Computed values

LuBiO4 in P2/c / r²SCAN + SOC (remark: The undoped crystal's own electrons and holes change the coefficient by 10 μV/K or more up to 10¹⁹ per cm³ at 900 K, and the second set's often at heavier doping and lower temperature too. Those values, of which some even have their sign reversed, hang on the gap, and on giving electrons and holes the same relaxation time. r2SCAN usually makes a gap too narrow. HSE06 gives these bands a gap of 2.06 eV) / relaxation-time-normalized electrical conductivity of the undoped crystal along its most conductive axis at 600 K 0.0017 ×10¹⁸ per Ω m s / relaxation-time-normalized electrical conductivity of the undoped crystal along its most conductive axis at 900 K 0.063 ×10¹⁸ per Ω m s / second-largest principal value of intrinsic σ/τ at 600 K 0.0010 ×10¹⁸ per Ω m s / second-largest principal value of intrinsic σ/τ at 900 K 0.038 ×10¹⁸ per Ω m s / smallest eigenvalue of the σ/τ tensor at zero doping and 600 K 0.00097 ×10¹⁸ per Ω m s / smallest eigenvalue of the σ/τ tensor at zero doping and 900 K 0.036 ×10¹⁸ per Ω m s
NaDySe2 in R-3m / r²SCAN+rVV10 and r²SCAN / frequency of the strongest IR mode 147 1/cm / band strength A of the most intense IR absorption 513 km/mol / infrared intensity sum 891 km/mol / highest infrared-active longitudinal optical mode frequency 225 1/cm